- intermetallic Au3Cu7Ga4 (No. 2), neutral vacant Ga site (next to 4 Au and 6 Cu), 28-atom cell: HSE06 density of states within about 0.4 eV of the Fermi level 0.249 states/eV per atom
- intermetallic Ta2NbRu (No. 225), neutral vacant Ta site, 32-atom cell: r2SCAN+SOC density of states within about 0.4 eV of the Fermi level 0.723 states/eV per atom
- VW2GeSi5 (I4mm): optB88-vdW density of states within about 0.4 eV of the Fermi level 0.262 states/eV per atom
- intermetallic Au12In3Bi (No. 38), neutral In interstitial, 32-atom cell: r2SCAN+SOC density of states within about 0.4 eV of the Fermi level 0.277 states/eV per atom
- L1₂-ordered Pt3Ag, Ta-on-Pt substitution, 1 in 24: PBEsol density of states within about 0.4 eV of the Fermi level 0.755 states/eV per atom
- magnesium nickel silicide (MgNiSi) (No. 129), Al-on-Ni substitution, 1 in 8: MS-PBEl density of states within about 0.4 eV of the Fermi level 0.452 states/eV per atom
- intermetallic TiFePt14 (No. 123), neutral vacant Pt site (site 5 of 5), 32-atom cell: r2SCAN density of states within about 0.4 eV of the Fermi level 0.920 states/eV per atom, spin polarisation near the Fermi level -1.25 %, net spin moment of the cell 10.23 μB, largest spin moment on one atom 3.601 μB
- HfZrAsP (No. 186), Na-on-Zr substitution, 1 in 8: HISS density of states within about 0.4 eV of the Fermi level 0.269 states/eV per atom
- intermetallic TiAu12Ag3 (No. 123), neutral vacant Ag site (site 1 of 2), 32-atom cell: PBEsol density of states within about 0.4 eV of the Fermi level 0.529 states/eV per atom, spin polarisation near the Fermi level 14.44 %, net spin moment of the cell 1.807 μB, largest spin moment on one atom 0.625 μB
- intermetallic Mg3Ir2RhIn3 (No. 189), neutral B interstitial, 27-atom cell: TM density of states within about 0.4 eV of the Fermi level 0.403 states/eV per atom
- intermetallic HfIrCu4 (No. 216), Sc-on-Hf substitution, 1 in 4: BEEF-vdW density of states within about 0.4 eV of the Fermi level 0.647 states/eV per atom
- PdCuIn4 (I422), neutral Pd vacancy, 24-atom cell: r2SCAN+SOC (remark: doubtful) density of states within about 0.4 eV of the Fermi level 0.370 states/eV per atom